Task: estimate the LAK on r²SCAN geometries result for an In atom (bonded to 4 O; to 5 O without the defect; 3.47 Å from the defect) at interstitial H (charge -1; as H on metal; nearest metals In at 1.8 Å, In at 2.0 Å, Ga at 2.7 Å, In at 3.5 Å and In at 3.6 Å) in amorphous InGaO_x (In/Ga = 2/1) (remark: such values missed their lab check, which had only other elements; a learned potential made the glass; usually not the lowest form at this charge; includes a lasting rearrangement of the glass).
Answer: ¹¹⁵In quadrupolar coupling constant C_Q -293 MHz